Calculations on a free-standing (101) slab of tetragonal (P42/nmc) HfO$_2$ with 5 cation layers (indexed on a 3.6 × 3.6 × 5.2 Å cell, with 4 × (O added as a peroxide) on each face per 45 Å² cell) with r2SCAN+rVV10 (remark: not checked against measurements; the film left that phase as it relaxed, and what it became depends on the search) yield a mean bond length of peroxide O bound to 3 cations (at the face with the higher vacuum level) of 2.17 Å and a mean Bader charge of peroxide O bound to 3 cations (at the face with the higher vacuum level) of -0.79 e. Calculations on a free-standing (01-12) film of 8 cation layers cut from α (corundum, R-3c) Al2O3 (indexed on a 4.8 × 4.8 × 13.0 Å cell, with 1 × (O added as a peroxide) on each face per 24 Å² cell) with r2SCAN+rVV10 (remark: not checked against measurements) yield a mean bond length of peroxide O bound to 3 cations (at the surface) of 1.92 Å and a mean Bader charge of peroxide O bound to 3 cations (at the surface) of -1.06 e.